DFT results

Task: estimate the PBE result for CdZnO2 (space group P3m1) ((0001) biaxial strain, ε = -1%).
Answer: ε_zz (z normal to the (0001) plane) 0.916 %

Task: estimate the PBE+D3(BJ) result for MoSSe (space group P3m1) ((0001) biaxial strain, ε = -3%).
Answer: ε_zz (z normal to the (0001) plane) 1.169 %